With PBEsol, we obtain for the neutral V(Ir) defect in TiIrGe in Pnma, no. 62 (cell size N_atoms = 24) a density of states within about 0.4 eV of the Fermi level of 0.685 states/eV per atom. Calculations on the Se(Br) defect in Sc2S2BrI in Pmm2, no. 25 (1 of 4 replaced) with rVV10 yield a net spin moment of the cell of 0.999 μB and a largest spin moment on one atom of 0.486 μB.